## Ru_Al at the RuAl(110)/α-quartz SiO<sub>2</sub>(0001) coincidence interface with O-terminated SiO<sub>2</sub>, interface supercell with 10:6 surface cells, twist 0°, SiO<sub>2</sub> strain components 1.1% and -1%, 1 antisite atom per 1.26 nm²
r²SCAN results
remark: this method missed its lab check; an idealized interface, with no sites tried inside the SiO2; the partner has distorted; the host has moments that may be an artifact; the interface was relaxed in a higher electronic state; the conductor would break within itself first; the fracture surfaces are metastable; the bare oxygen-rich face may have a lower form
Rice-Wang change in the work of separation per antisite atom (negative if embrittling) (antisite atom on the RuAl fracture surface): -0.35 eV
change in the work of separation per area (antisite atom on the RuAl fracture surface): -0.04 J/m²